A (100)-oriented surface of Cd3SSe2 (space group I-4m2) (6.5 Å thick) was studied in r2SCAN, where its average nearest-neighbor distance equals 2.558 angstrom, its vertical distance between the film's topmost and bottommost nuclei equals 4.689 angstrom and its smallest interatomic separation equals 2.485 angstrom.
ordered In0.25Ga0.75Sb (space group P-43m) was studied in SevenNet-l3i5 (machine-learned potential), where its incompressibility equals 29 GPa.
ordered Al0.5In0.5GaZnO4 (space group Pm) was studied in LDA, where its ΔEf equals -2.22 eV atom⁻¹.
The neutral aluminum self-interstitial in InGaAlSb3 (space group Imm2) (in-plane biaxial strain of +2%, (100)-oriented ({100} in the tetragonal setting), supercell size 30 atoms, elemental reference states) was studied in SevenNet-0 (machine-learned potential), where its defect formation energy equals 1.36 eV.
A (010)-oriented surface of Sn2Ge2C (space group Cm) (3.9 Å thick) was studied in PBE, where its E_vac − E_VBM equals 4.50 eV.
The (10-10) surface of HfN (space group P63/mmc) (5.4 Å film) was studied in PBE (remark: doubtful), where its work function Φ equals 3.27 eV. When HfN (Fm-3m) is measured, the work function is 3.7 eV.
Within r2SCAN, the (0001) surface of α-quartz SiO2 (space group P3121) (10.9 Å film) is found to have a calculated VBM–CBM gap of 4.25 eV. As measured, bulk SiO2 (quartz, P3121) has a band gap of 9.0 eV (approximate).
Within MACE-MPA-0 (machine-learned potential), SnPb3Se4 (space group Pm-3m) is found to have a volume per atom of 29.6 Å^3/atom.
A (010)-oriented surface of Fe4Ni (space group Fmmm) (7.8 Å thick) was studied in PBEsol (remark: doubtful), where its spin polarization around the Fermi energy equals -19.22 %.
A substitutional iron impurity at the nickel site in VNiSi (space group F-43m) (dopant: Fe, 12.5%) was studied in PBEsol, where its a-axis length equals 5.411 angstrom, its doped-site bond distance d_avg, averaged over the 8 nearest neighbours equals 2.316 angstrom and its change in cell volume per atom equals -0.534 %.
A substitutional carbon impurity at the phosphorus site in MoP (space group P3m1) (1/18 substitution) was studied in LDA, where its a-axis length equals 3.174 angstrom, its length of lattice vector c equals 3.141 angstrom, its doped-site bond distance d_avg, averaged over the 6 nearest neighbours equals 2.317 angstrom and its change in cell volume per atom equals -1.515 %.
A neutral vacant carbon site in Zr2CN (space group R-3m) (28-atom host supercell, chemical potentials taken from the elemental phases) was studied in MACE-MPA-0 (machine-learned potential), where its defect formation energy equals 1.77 eV.
The (010) surface of orthorhombic CsPbBr3 (space group Pnma) (9.1 Å film) was studied in optB86b-vdW (remark: doubtful: it includes the strain energy of another functional's geometry), where its specific surface energy equals 0.30 J/m^2.
Within LDA, AlIn2Ga3As6 (space group P31m) is found to have a ΔEf of -0.30 eV atom⁻¹.
Within LDA, a (010)-oriented surface of m-ZrO2 (7.8 Å thick) is found to have an E_vac − E_VBM of 3.98 eV.
A substitutional iron impurity at the indium site (next to 2 As, 1 P and 1 Sb) in In6SbAs2P3 (space group P31m) (1/18 substitution) was studied in r2SCAN, where its a-axis length equals 7.388 angstrom, its length of lattice vector c equals 7.032 angstrom, its doped-site bond distance d_avg, averaged over the 4 nearest neighbours equals 2.460 angstrom and its change in cell volume per atom equals -1.405 %.
Within LDA, a neutral vacant carbon site in ordered Ti2In0.5Al0.5C (space group P-6m2) (supercell of 32 atoms) is found to have a DOS near EF (about ±0.4 eV) of 0.474 states/eV per atom.
The (100) surface of AuPS4 (space group I-4) (13.1 Å film) was studied in r2SCAN (remark: doubtful: it includes the strain energy of another functional's geometry), where its specific surface energy equals -0.24 J/m^2.
Within MACE-MPA-0 (machine-learned potential), Mn2FeCo5 (space group I4/mmm) is found to have a volume per atom of 11.6 Å^3/atom.
The (11-20) surface of ZrNbBSi (space group R3m) (6.8 Å film) was studied in PET-OMat-S (machine-learned potential), where its specific surface energy equals 2.21 J/m^2.
A (0001)-oriented surface of D019 Mg3Sn (7.7 Å thick) was studied in LDA (remark: doubtful), where its DOS near EF (about ±0.2 eV) equals 0.558 states/eV per atom.
CaMgRb2F6 (space group Fm-3m) was studied in PET-MAD-S 1.6+D3(BJ) (machine-learned potential) (remark: doubtful: the cell and its end members may not have kept one structure), where its MgRbF3–CaRbF3 mixing energy (Pm-3m endmembers as reference) equals -11.46 meV per atom.
A (100)-oriented surface of Co2ZrSi2 (space group I4/mmm) (3.7 Å thick) was studied in WC, where its work function Φ equals 4.42 eV.
A neutral Si vacancy (next to 2 Ge, 7 Si, 2 Ta and 3 Ti) in TiTa2Ge2Si4 (space group C2) (27-atom cell) was studied in PBE, where its DOS near EF (about ±0.4 eV) equals 0.383 states/eV per atom.